formula & case & theory & Bader partial charge q on one hafnium atom lying 3.9 Å from the defect center [e] & Bader partial charge q on one hafnium atom lying 4.0 Å from the defect center [e] & Bader partial charge q on one oxygen atom lying 4.6 Å from the defect center [e] & Bader partial charge q on one hafnium atom lying 5.0 Å from the defect center [e] \\
\hline
monoclinic HfO2 & (Zr_Hf–Cu_i) defect complex, in the q = -1 charge state & r2SCAN & 2.62 & 2.65 & -1.30 & 2.63 \\